## interstitial O at the Σ5 (310)[001] symmetric tilt grain boundary in bcc Mo, uniaxial tensile strain along the GB normal at 0 K with fixed transverse dimensions, one oxygen atom per 0.31 nm² of GB, bicrystal of 52 sites, 5.2 Å wide at its narrowest, 13 Å between GBs
PBEsol results
remark: not checked against measurements; the boundary with O gave way in part first, so it may depend much on the loading steps; too small to tell from the scatter between runs
change in the ideal tensile strength from the clean boundary's: -6.7 %